Calculations on trigonal Zn₃Hg₃Se₅Te (P3m1) with r2SCAN yield a ΔH_f of -0.47 eV per atom. With HSE06, we obtain for triclinic SnPbGeCSi₈ (P1) a ΔH_f of 0.26 eV per atom. With AM05, we obtain for CaAuSi2 (P63/mmc) a ΔH_f of -0.33 eV per atom. With PBEsol, we obtain for rhombohedral Cu₆TeSe₆ (R-3m) a ΔH_f of 0.07 eV per atom. Calculations on tetragonal SbAlO₂S (P4mm) with PBEsol yield a ΔH_f of -1.67 eV per atom. With LDA, we obtain for rhombohedral Cd₄ZnS₄Se (R3m) a ΔH_f of -0.72 eV per atom. With vdW-DF3-opt2, we obtain for tetragonal titanium hafnium vanadium germanide (Ti₂HfVGe₂) (P-4m2) a ΔH_f of -0.51 eV per atom. Calculations on rhombohedral yttrium cadmium bismuth oxide (YCd₂BiO₆) (R3) with HSE06 yield a ΔH_f of -1.65 eV per atom. With PBEsol, we obtain for cubic hafnium tantalum nitride (Hf₃TaN) (Pm-3m) a ΔH_f of -0.77 eV per atom. Calculations on cubic Cs₂SiH₆ (Fm-3m) with PBEsol yield a ΔH_f of -0.28 eV per atom. With PBEsol, we obtain for Ge3P4 (P-43m) a ΔH_f of 0.02 eV per atom. With LDA, we obtain for tetragonal indium aluminum phosphide (In₅AlP₆) (P-4m2) a ΔH_f of -0.28 eV per atom. Calculations on orthorhombic scandium indium aluminum nitride (Sc₂InAlN₄) (Cmmm) with r2SCAN yield a ΔH_f of -1.35 eV per atom. Calculations on trigonal TiSi₅C₆ (P3m1) with PBEsol yield a ΔH_f of -0.20 eV per atom. Calculations on cubic lanthanum indium fluoride (LaInF₆) (Fm-3m) with SevenNet-l3i5 (machine-learned potential) yield a ΔH_f of -3.36 eV per atom. Calculations on tetragonal strontium ruthenium rhodium phosphide (SrRuRhP₂) (I-4m2) with LAK yield a ΔH_f of -1.04 eV per atom. Calculations on tetragonal barium iridium zinc nitride (Ba₂IrZnN) (P4/mmm) with r2SCAN yield a ΔH_f of -0.49 eV per atom. Calculations on CaMg2Y3Te3Se3 (Cm) with MACE-MPA-0 (machine-learned potential) yield a ΔH_f of -1.38 eV per atom. With LDA, we obtain for orthorhombic cesium calcium telluride (Cs₂CaTe₂) (Ibam) a ΔH_f of -1.28 eV per atom. With r2SCAN, we obtain for cubic KAgRbIrH₆ (F-43m) a ΔH_f of -0.14 eV per atom. Calculations on orthorhombic In₂Al₂PAs₃ (Pmm2) with PBEsol+D3(BJ)+SOC yield a ΔH_f of -0.26 eV per atom. With HSE06, we obtain for cubic potassium cadmium iridium hydride (KCdIrH₆) (F-43m) a ΔH_f of -0.20 eV per atom. With r2SCAN+D3(BJ)-ATM, we obtain for orthorhombic Rb-Na-Au-Bi compound RbNaAuBi (Ama2) a ΔH_f of -0.43 eV per atom. With PBEsol, we obtain for monoclinic MgH₄O₂BrCl (Cm) a ΔH_f of -1.37 eV per atom.